DFT results

We ran r2SCAN+rVV10 on dimorphite (As₄S₃) (Pnma) and found that its c-axis hole mass mh,c is 0.79 m₀, its effective mass of holes in the b direction is 1.2 m₀ and its mh* along a is 5.8 m₀. We ran r2SCAN on YBS3 (P21/c) and found that its mh* (4° from c) is 0.85 m₀, its effective mass of holes in the b direction is 1.3 m₀ and its hole effective mass mh* at 4° from the (100) normal is 12 m₀. When triclinic C₁₀H₇BF₂N₂O₂ (P1̄) is calculated with r2SCAN+rVV10, the effective mass of holes at an angle of 4° to [11̄0] is 2.0 m₀ and the effective mass of holes at an angle of 18° to [110] is 20 m₀. When orthorhombic CaMg₂ZnF₈ (Cmmm) is calculated with r2SCAN, the effective mass of holes in the b direction is 1.8 m₀, the mh* along a is 11 m₀ and the c-axis hole mass mh,c is 14 m₀. We ran r2SCAN on monoclinic NaLiSnO₃ (C2/m) and found that its effective mass of holes in the b direction is 4.9 m₀, its hole effective mass mh* at 12° from [100] is 5.1 m₀ and its valence-band hole effective mass at an angle of 12° to the reciprocal axis c* is 9.3 m₀. We ran r2SCAN+U on triclinic Mg₇NiSi₄O₁₆ (P1̄) and found that its effective mass of holes at an angle of 4° to [110] is 2.4 m₀ and its effective mass of holes at an angle of 19° to [11̄0] is 26 m₀. We ran r2SCAN on trigonal AcRh₂O₆ (P3̄1m) and found that its mh (∥ ab) is 1.2 m₀ and its c-axis hole mass mh,c is 22 m₀. We ran r2SCAN+U on tetragonal Mg₃₀FeSnO₃₂ (P4/mmm) and found that its mh (∥ ab) is 48 m₀ and its c-axis hole mass mh,c is 1.0 m₀. We ran r2SCAN on Ba6Mg7H26 (Immm) and found that its mh* along a is 0.92 m₀, its c-axis hole mass mh,c is 3.6 m₀ and its effective mass of holes in the b direction is 6.7 m₀. When rhombohedral Sc₂Te₃ (R3̄) is calculated with r2SCAN+rVV10, the mh (∥ ab) is 0.23 m₀ and the c-axis hole mass mh,c is 0.52 m₀. We ran r2SCAN on monoclinic LiSrC₃O₃N₃ (C2/c) and found that its mh* (5° from c) is 3.3 m₀, its effective mass of holes in the b direction is 9.3 m₀ and its hole effective mass mh* at 5° from the (100) normal is 11 m₀. When triclinic C₂₂H₁₅Cl₂O₆P (P1) is calculated with r2SCAN+rVV10, the effective mass of holes at an angle of 4° to [110] is 3.4 m₀, the valence-band hole effective mass at an angle of 6° to the reciprocal axis c* is 16 m₀ and the effective mass of holes at an angle of 5° to [11̄0] is 37 m₀. We ran r2SCAN+rVV10 on orthorhombic ordered CaTe₀.₇₅Se₀.₂₅ (Cmmm) and found that its c-axis hole mass mh,c is 0.41 m₀, its effective mass of holes in the b direction is 0.71 m₀ and its mh* along a is 0.75 m₀. When BaRh(BO3)2 (R-3) is calculated with r2SCAN, the mh (∥ ab) is 2.9 m₀ and the c-axis hole mass mh,c is 5.1 m₀. We ran r2SCAN on tetragonal CsNa₂Ca₂F₇ (I4/mmm) and found that its mh (∥ ab) is 3.5 m₀. When rhombohedral Rb₃K₂CuAs₂ (R3̄m) is calculated with r2SCAN+rVV10, the mh (∥ ab) is 3.2 m₀ and the c-axis hole mass mh,c is 1.8 m₀.